With r2SCAN+rVV10, we obtain for the (107) surface of BaBe8As2P4 (space group Immm) an E$_{vac}$ − E$_{VBM}$ of 4.26 eV.
Calculations on Cs$_4$VSe$_4$(112) (space group I4$_1$/acd) with r2SCAN yield an E$_{vac}$ − E$_{VBM}$ of 2.13 eV.
Calculations on PbTe$_2$(100) (space group Pa$\bar{3}$) with r2SCAN+rVV10 yield an E$_{vac}$ − E$_{VBM}$ of 4.44 eV.
With r2SCAN, we obtain for Al$_6$TeO$_{12}$(101) (space group P$\bar{1}$) an E$_{vac}$ − E$_{VBM}$ of 8.36 eV.
Calculations on the (100) surface plane of magnesium silicon arsenide (MgSiAs$_2$) (space group P4$_1$2$_1$2) with r2SCAN yield an E$_{vac}$ − E$_{VBM}$ of 5.59 eV.
With r2SCAN+rVV10, we obtain for the (010) surface of SbOCl2 (space group Fddd) an E$_{vac}$ − E$_{VBM}$ of 6.80 eV.
Calculations on the (010) surface of ZnGeP2 (space group Pna21) with r2SCAN yield an E$_{vac}$ − E$_{VBM}$ of 5.52 eV.
With r2SCAN+rVV10, we obtain for the (001) surface of LiGa3As2Se2 (space group P-4m2) an E$_{vac}$ − E$_{VBM}$ of 4.00 eV.
Calculations on Ga$_3$P$_2$Se(0001) (space group P$\bar{3}$m1) with r2SCAN+rVV10 yield an E$_{vac}$ − E$_{VBM}$ of 4.45 eV.
Calculations on Ca$_2$ScTaO$_6$(10$\bar{1}$) (space group P2$_1$/m) with r2SCAN yield an E$_{vac}$ − E$_{VBM}$ of 5.25 eV.
With r2SCAN, we obtain for the (110) surface of zinc-blende InSb (space group F-43m) an E$_{vac}$ − E$_{VBM}$ of 4.73 eV. Measurements on it find an ionisation energy of 4.77 eV (single crystal, (110) face, photoelectric threshold).
Calculations on the (11-2) surface of Ca4ZrTi3Si4O20 (space group P-1) with r2SCAN yield an E$_{vac}$ − E$_{VBM}$ of 6.69 eV.
With r2SCAN+rVV10, we obtain for KLiMgSiS$_4$(100) (space group I$\bar{4}$) an E$_{vac}$ − E$_{VBM}$ of 6.38 eV.
With r2SCAN, we obtain for GePoO$_4$(103) (space group I4$_1$/a) an E$_{vac}$ − E$_{VBM}$ of 6.51 eV.
With r2SCAN, we obtain for monoclinic zirconium(IV) oxide(11$\bar{1}$) an E$_{vac}$ − E$_{VBM}$ of 6.83 eV.
With r2SCAN, we obtain for In$_2$Ga$_3$O$_7$(001) (space group P2$_1$/m) an E$_{vac}$ − E$_{VBM}$ of 4.88 eV.
Calculations on NiAs-type magnesium telluride(11$\bar{2}$4) with r2SCAN+rVV10 yield an E$_{vac}$ − E$_{VBM}$ of 5.28 eV.
With r2SCAN, we obtain for Sn$_3$GeO$_8$(100) (space group Cmmm) an E$_{vac}$ − E$_{VBM}$ of 7.91 eV.
With r2SCAN+rVV10, we obtain for Be$_3$TeS$_2$(110) (space group Cmc2$_1$) an E$_{vac}$ − E$_{VBM}$ of 6.34 eV.
Calculations on Ba$_2$LuTaS$_6$(010) (space group P2$_1$/c) with r2SCAN yield an E$_{vac}$ − E$_{VBM}$ of 6.02 eV.
Calculations on the (001) surface of MgHgS2 (space group P-4m2) with r2SCAN yield an E$_{vac}$ − E$_{VBM}$ of 6.30 eV.
Calculations on the (001) surface of YBiGaAlO6 (space group P21) with r2SCAN yield an E$_{vac}$ − E$_{VBM}$ of 5.99 eV.
Calculations on Tl$_3$AsTe$_3$(100) (space group P2$_1$3) with r2SCAN+rVV10 yield an E$_{vac}$ − E$_{VBM}$ of 4.41 eV.
With r2SCAN, we obtain for delafossite-type CuNbN$_2$(01$\bar{1}$2) an E$_{vac}$ − E$_{VBM}$ of 4.96 eV.
With r2SCAN, we obtain for SrMnSn(001) (space group P4/nmm) an E$_{vac}$ − E$_{VBM}$ of 2.20 eV.
Calculations on the (10-14) surface of BaCdS2 (space group R-3m) with r2SCAN+rVV10 yield an E$_{vac}$ − E$_{VBM}$ of 4.59 eV.
With r2SCAN, we obtain for sillenite bismuth silicon oxide(110) an E$_{vac}$ − E$_{VBM}$ of 5.56 eV.
With r2SCAN, we obtain for the (10-1) surface of Mg4ZrN4 (space group P-1) an E$_{vac}$ − E$_{VBM}$ of 4.18 eV.
Calculations on Sb$_2$O(SO$_4$)$_2$(001) (space group C2/c) with r2SCAN yield an E$_{vac}$ − E$_{VBM}$ of 7.84 eV.
Calculations on Al$_2$Ta$_6$O$_{11}$(0001) (space group P$\bar{3}$m1) with r2SCAN yield an E$_{vac}$ − E$_{VBM}$ of 3.70 eV.
Calculations on the (100) surface of Os2Ga5Al (space group Cmm2) with r2SCAN yield an E$_{vac}$ − E$_{VBM}$ of 4.47 eV.
Calculations on the (100) surface plane of griceite (lithium fluoride) with r2SCAN yield an E$_{vac}$ − E$_{VBM}$ of 8.09 eV. Measurements on LiF (Fm-3m) find an ionisation energy of 12 eV (photoemission threshold, Eg + Ea).